DFT results

Compound	Space group	System	Method	Remark	Result
cuprous hexafluoroantimonate	Fm3̄m	-	HSE06 with spin–orbit coupling	-	undoped Seebeck coefficient with scattering by density of states (300 K) -657 μV/K; undoped Seebeck coefficient with scattering by density of states (600 K) -324 μV/K; undoped Seebeck coefficient with scattering by density of states (900 K) -224 μV/K
pyrite-type platinum dibismuthide	-	conduction electrons	r²SCAN with spin–orbit coupling	The undoped crystal's own electrons and holes change the coefficient by 10 μV/K or more up to 10²¹ per cm³ at 300 K, up to 10²¹ at 600 K and up to 10²¹ at 900 K, and the second set's often at heavier doping and lower temperature too. Those values, of which some even have their sign reversed, hang on the overlap, and on giving electrons and holes the same relaxation time. HSE06 gives these bands no gap	Seebeck coefficient at 300 K (doping 1e+18 per cm³) 9 μV/K; Seebeck coefficient at 300 K (doping 1e+19 per cm³) 8 μV/K; Seebeck coefficient at 300 K (doping 1e+20 per cm³) 6 μV/K; Seebeck coefficient at 300 K (doping 1e+21 per cm³) -16 μV/K